formula & space group & case & theory & remark & magnetization M [μB/atom] & experimental value \\
\hline
CoS2 & Pa-3 & (001) surface, 8.1 Å film & DFT (PBEsol) & - & 0.00 & - \\
WMo2Co2(110) surface & I4mm, no. 107 & 8.8 Å slab & HSE06 hybrid DFT & - & 0.52 & - \\
Fe8Co & I4/mmm, no. 139 & - & MS0 & - & 2.22 & - \\
Ba2CaRuO6(110) surface & Fm-3m, no. 225 & 8.8 Å slab & vdW-DF2 & not the ground state & 0.20 & - \\
WFePt2(100) surface & I4/mmm, no. 139 & 5.7 Å slab & HSE06 hybrid DFT & - & 0.80 & - \\
ScHfRhCo(110) surface & F-43m, no. 216 & 11.2 Å slab & DFT (PBEsol) & - & 0.00 & - \\
TiMnSb(010) surface & Pnma, no. 62 & 7.6 Å slab & r2SCAN meta-GGA & doubtful & 0.67 & - \\
Sc3Ir2Co(010) surface & Cmmm, no. 65 & 13.4 Å slab & r2SCAN meta-GGA & - & 0.12 & - \\
Zr3Ti2Zn & - & (110) film, about 9 Å thick, with Hf for the outermost Ti & HSE06 hybrid DFT & - & 0.29 & - \\
Sc3CoIn2(110) surface & P4/mmm, no. 123 & 9.0 Å slab & DFT-LDA & - & 0.00 & - \\
MnAu2Zn & Fm-3m, no. 225 & - & r2SCAN meta-GGA & - & 1.06 & MnAu2Zn (B2, Pm-3m): saturation moment per atom 1.15 μB \\
SrLaCoH6 & F-43m & (110) surface, 10.3 Å film & r2SCAN meta-GGA & - & 0.22 & - \\
FeCo2Ni2(11-20) surface & R3m, no. 160 & 6.1 Å slab & DFT (PBEsol) & - & 1.51 & - \\
CaMnOS & Cmc2_1, no. 36 & - & DFT (PBEsol) & not the ground state & 1.25 & - \\
Co7Cu2Ag & Amm2, no. 38 & - & optPBE-vdW & - & 1.11 & - \\
Zr3VTe8 & R-3m, no. 166 & 2D slab, N = 2 layers & HISS & - & 0.15 & - \\
CoPt3Ni3 & Imm2 & (010) surface, 9.0 Å film & r2SCAN meta-GGA & - & 0.82 & - \\
NdSbTe & P4/nmm, no. 129 & - & DFT (PBEsol) & - & 1.03 & - \\
CoPt7 & Fm-3m & - & OFR2 & - & 0.45 & - \\
Fe4ZnGa & C2/m & (010) surface, 4.0 Å film & r2SCAN meta-GGA & - & 1.85 & - \\
MnFeAl2 & - & (110) thin film, approximately 8 Å thick, with Ru on the outermost Fe sites & DFT (PBEsol) & - & 0.86 & - \\
HfIrCoAl(110) surface & F-43m, no. 216 & 6.5 Å slab & vdW-DF-cx & - & 0.00 & - \\
PbS2 & - & (010) thin film, approximately 10 Å thick, with Mn on the outermost Pb sites & PBEsol+SOC & - & 1.07 & - \\
MgNi3 & P63/mmc & (0001) surface, 8.2 Å film & DFT (PBEsol) & doubtful & 0.34 & - \\
GdPd2Si2 & Fmmm, no. 69 & - & BLYP+U & - & 1.42 & - \\
MnAg3Se4 & I-42m & - & HSE06 hybrid DFT & - & 0.25 & - \\
Fe2MnGeN(100) surface & I4/mcm, no. 140 & 5.1 Å slab & r2SCAN meta-GGA & not the ground state & 1.69 & - \\
LiUN2 & I41/amd & (001) surface, 11.0 Å film & HSE06 hybrid DFT & - & 0.25 & - \\
zircon-type GdCrO4(110) surface & - & 5.1 Å slab & HSE06 hybrid DFT & - & 1.33 & - \\
Co3Pt2Ni4 & C2/m & - & r2SCAN meta-GGA & - & 1.05 & - \\
BaGdO2(11-20) surface & R-3m, no. 166 & 3.5 Å slab & MS1 & - & 1.99 & - \\
SmB2C2 & P4/mbm, no. 127 & - & HSE06 hybrid DFT & - & 1.12 & - \\